At the r²SCAN level, Zn2Ni3Ca (space group #191) shows a c-axis resistivity–mean free path product of 6.710 10⁻¹⁶ Ω m².